Crystal & Space group & Method & Electron effective mass m* [m₀] \\
\hline
SnSi2Ge3 & Imm2 & v2-sregTM & 0.27 \\
Mg$_{2}$Si$_{2}$PAs$_{3}$ & C2, no. 5 & HSE & 0.33 \\